Simulation summary

DFT-PBE gives Ge2Sb2Se2Te2S in Cm (remark: doubtful: the cell and its end members may not have kept one structure) a mixing enthalpy with respect to Cm Ge2Sb2Se2Te3 and Cm Ge2Sb2Se2S3 of 23.07 meV per atom.